DFT results

1. NiFe3 in Immm: r2SCAN absorption cross section per particle volume (C_abs/V) for a small sphere immersed in water, 400 to 700 nm 17 μm²/μm³, absorption cross section per particle volume (C_abs/V) for a small sphere immersed in water, 700 to 1350 nm 5.0 μm²/μm³
2. Rh5MoNb4 in Pmmm: r2SCAN absorption cross section per particle volume (C_abs/V) for a small sphere immersed in water, 400 to 700 nm 9.1 μm²/μm³, absorption cross section per particle volume (C_abs/V) for a small sphere immersed in water, 700 to 1350 nm 4.4 μm²/μm³
3. Al3Ba2Si2 in C2/m: r2SCAN absorption cross section per particle volume (C_abs/V) for a small sphere immersed in water, 400 to 700 nm 11 μm²/μm³, absorption cross section per particle volume (C_abs/V) for a small sphere immersed in water, 700 to 1350 nm 5.1 μm²/μm³
4. Ag10Pd2Ba in Fmmm: r2SCAN absorption cross section per particle volume (C_abs/V) for a small sphere immersed in water, 400 to 700 nm 32 μm²/μm³, absorption cross section per particle volume (C_abs/V) for a small sphere immersed in water, 700 to 1350 nm 4.2 μm²/μm³